crystal; case; method; remark; ΔBE(Hf 4f7/2) vs. the substrate peak [eV]; initial-state component of the Hf 4f7/2 binding energy shift with respect to the substrate line [eV]; final-state contribution to the Hf 4f7/2 core-level shift relative to the substrate peak [eV]
fluorinated monoclinic HfO2(-111) surface (18.3 F/nm²); "surface Hf atom (bonded to 3 O and 4 F, and to F of the adsorbate; 2.2 Å below the adsorbate-free surface's top heavy atom) beside intact adsorbed MoF6, surface coverage 0.76 nm⁻²"; r2SCAN ΔSCF on r2SCAN+rVV10 geometries; "its lab check passed, but had no case like this; the surface is metastable, as it has a lower form; a bond of the surface opens; less sure for a transition metal in a compound"; 1.09; 0.83; 0.26